Computed values

a single H adatom on Ru(10-10); GGA-PBEsol; nearest-neighbor Ru distance at the saddle point of the minimum-barrier hop: 1.75 Å; adatom height at the transition state of the easiest hop, relative to the clean surface's outermost atom: 0.89 Å; Bader charge in the transition state (TS) of the easiest hop: -0.19 e; magnitude of the adatom's Hirshfeld spin moment at the transition state of the lowest-barrier hop: 0.00 Bohr magnetons